| Formula | Space group | Case | Functional | Remark | Result | experiment |
|---|---|---|---|---|---|---|
| NiCu$_{4}$ | I4/m, No. 87 | +2.4% biaxial strain in the (001) plane, other dimensions held | AM05 | - | theoretical bandgap 0.00 eV | unstrained Cu0.8Ni0.2 (alloy): band gap = 0 eV (metallic, no gap) |
| BaPdZnGa | R3m, No. 160 | - | GGA-PBEsol | - | cell volume per atom 23.8 Å^3/atom | - |
| CsZnScF$_{6}$ | P312, No. 149 | - | HSE | doubtful: it includes the strain energy of another functional's geometry | ΔE$_{f}$ -3.36 eV atom⁻¹ | - |
| TiCoZn | Cmcm | - | r²SCAN | - | density of states within about 0.2 eV of the Fermi energy 0.535 states/eV per atom | - |
| orthorhombic Ga$_{2}$Se$_{3}$ | - | - | HSE | - | theoretical direct gap E$_{g}$,dir 1.720 eV | Ga2Se3 (α, sphalerite, F-43m): smallest direct gap = 2.1 eV |
| CsLiCdS$_{2}$ | P3m1, No. 156 | - | WC | - | electron effective mass m* 0.21 m_0 | - |
| Cs2RuBr2Cl4 | I4/mmm | - | r²SCAN | doubtful: the run may have ended in a false, metastable or unconverged electronic or spin state | ΔE$_{f}$ -1.47 eV atom⁻¹ | - |
| YScV$_{2}$O$_{8}$ | I$\bar{4}$, No. 82 | +1.5% biaxial strain in the (001) plane | PET-MAD-S 1.6 (machine-learned potential) | - | strain energy per atom 4.400 meV atom⁻¹; average in-plane normal stress (+ tensile, − compressive) 4.125 GPa | - |